Compound, Case, Functional, B-F internuclear distance for the bond formed in going from reactants to products [angstrom], B-F Mayer bond order (bond formed by the reaction)
gas-phase ligand-exchange TS for MoOF4 + BCl3 → MoOClF3 + BCl2F, step 2 of 2 on the singlet surface, ωB97X-D3(BJ), 1.39, 0.90
entrance-channel complex of the gas-phase TaH3F2 + BH3 → TaH4F + BH2F exchange reaction, spin singlet, ωB97X-D3(BJ), 3.14, 0.00